Calculated properties

CCSD(T)//ωB97X-D3(BJ) run on H⁻ + GaI₂⁺ ion-pair channel of gas-phase GaHI₂ under electron impact (remark: not checked against measurements) finished: thermodynamic energy threshold E_thr at 0 K = 9.69 eV
RPBE//r²SCAN+rVV10 run on stepped Si(001)-2x1:H surface, SB steps, no rebonding at the edge, reaction SiHCl(g) + H* → SiH2Cl* (insertion in a surface bond) at a surface Si atom at a step's edge, 4.73 nm² cell (remark: not checked against measurements) finished: activation barrier relative to the adsorbed state = 0.24 eV, ETS relative to separated reactants = 0.11 eV, energy barrier of the reverse step = 1.64 eV